Computed values

At the DFT (r2SCAN) level, BaCo12B6 (space group R-3m) shows an average Bader volume per Ba atom of 20.8 Å³, an average Bader volume per Co atom of 10.4 Å³ and an average Bader volume per B atom of 8.1 Å³.